a single W adatom on Cu(111) with Ir in a quarter of its top layer by r2SCAN+rVV10 (remark: this method missed its lab check on metal adatoms; the added element's arrangement is assumed; one such structure, met by chance) -> E_ad from the free atom, after surface incorporation or rearrangement -6.790 eV
C adatom on V(110) by PBEsol (remark: not checked against measurements; one such structure, met by chance) -> E_ad from the free atom, after surface incorporation or rearrangement -9.201 eV
a single Hf adatom on monolayer WSe2 by r2SCAN+rVV10 (remark: this method missed its lab check on metal adatoms; one such structure, met by chance) -> E_ad from the free atom, after surface incorporation or rearrangement -4.189 eV
individual Co atom on an uncovered InAs(110) substrate by r2SCAN+rVV10 (remark: this method missed its lab check on metal adatoms; one such structure, met by chance) -> E_ad from the free atom, after surface incorporation or rearrangement -3.214 eV
isolated Re adatom on single-layer WS2 by r2SCAN+rVV10 (remark: this method missed its lab check on metal adatoms; one such structure, met by chance) -> E_ad from the free atom, after surface incorporation or rearrangement -3.011 eV
individual chromium atom adsorbed on Si(111) whose outermost atoms are each terminated by one chlorine atom by r2SCAN+rVV10 (remark: this method missed its lab check on metal adatoms; one such structure, met by chance) -> E_ad from the free atom, after surface incorporation or rearrangement -2.508 eV
individual Mg atom on an uncovered GaN(10-10) substrate by r2SCAN+rVV10 (remark: this method missed its lab check on metal adatoms; a lower site may have been missed; one such structure, met by chance) -> E_ad from the free atom, after surface incorporation or rearrangement -2.795 eV
one Ni adatom on strained Ti(0001) (ε_xx = ε_yy = +3%) by PBEsol (remark: the same calculation in r2SCAN+rVV10 missed its lab check on metal adatoms; one such structure, met by chance) -> E_ad from the free atom, after surface incorporation or rearrangement -5.761 eV
Co adatom on Al(110) by r2SCAN+rVV10 (remark: this method missed its lab check on metal adatoms; one such structure, met by chance) -> E_ad from the free atom, after surface incorporation or rearrangement -5.095 eV